Be1 P2 Sn1 (space group I-42d), electrons by HSE06+SOC => maximum power factor divided by relaxation time at 300 K with a Seebeck coefficient magnitude of at least 100 μV/K 8.2 ×10¹⁰ W/(m K² s), maximum power factor divided by relaxation time at 600 K with a Seebeck coefficient magnitude of at least 100 μV/K 32 ×10¹⁰ W/(m K² s)